With r²SCAN, we obtain for Ti7Ru4Cu4 (I4/mmm) a theoretical E_gap of 0.00 eV.

Calculations on PdSBr2 (P-1) with HSE06+D3 yield a theoretical E_gap of 2.24 eV.

Calculations on Rb2KTlF6 (Fm-3m) with r²SCAN yield a theoretical E_gap of 4.50 eV.

Calculations on Si2H2Te (P2_1/m) with HSE06 yield a theoretical E_gap of 1.79 eV.

Calculations on Ag4SeS (P21/m) with HSE06 yield a theoretical E_gap of 1.75 eV.

With r²SCAN, we obtain for HfZrSe3 (C2/m) a theoretical E_gap of 0.00 eV.

With r²SCAN, we obtain for Sc2RuIn (P4/mmm) a theoretical E_gap of 0.00 eV.

With PBE, we obtain for Ac2Cu (R-3m) a theoretical E_gap of 0.00 eV.

Calculations on ordered Cs0.5Rb0.5O (Pmmn) with GW (G₀W₀@r²SCAN) yield a theoretical E_gap of 4.04 eV.

With HSE06, we obtain for CsCrH3 (I4/mcm) a theoretical E_gap of 3.30 eV.

With HSE06, we obtain for Sr2NiZrO6 (R-3) a theoretical E_gap of 2.29 eV.

With HSE06, we obtain for Ca3PbS4 (R-3m) a theoretical E_gap of 2.99 eV.

Calculations on ThTeO5 (Immm) with an optimally tuned hybrid with spin-orbit coupling yield a theoretical E_gap of 4.47 eV.

Calculations on Tl3TaS4 (I-43m) with r²SCAN yield a theoretical E_gap of 2.88 eV. As measured, it has a band gap of 2.6 eV.

With r²SCAN, we obtain for Li2PtP (P3m1) a theoretical E_gap of 0.00 eV.

With r²SCAN, we obtain for AlO(OH) (R3m) a theoretical E_gap of 6.71 eV.

With HSE06, we obtain for InSb2Se4Cl (C2/m) a theoretical E_gap of 1.55 eV.

Calculations on ice XI (H2O) with HSE06 yield a theoretical E_gap of 7.39 eV. As measured, H2O (ice, P63/mmc) has an optical gap of 7.4 eV (ultraviolet absorption edge).

Calculations on Cs2LiCl3 (Cmcm) with r²SCAN+rVV10 yield a theoretical E_gap of 5.89 eV.

With HSE06+D3, we obtain for La2Bi3Te3I9 (Cm) a theoretical E_gap of 2.00 eV.

With DD-r²SCANH, we obtain for huntite-type SmAl3(BO3)4 (remark: 4f levels left out) a theoretical E_gap of 9.10 eV.

Calculations on Lu2Cr4GaAl (R-3m) with HSE06 yield a theoretical E_gap of 0.96 eV.

Calculations on SrGa2Sn4 (Amm2) with HSE06 yield a theoretical E_gap of 0.00 eV.

Calculations on TiIrBi (F-43m) with r²SCAN+D4 yield a theoretical E_gap of 1.00 eV.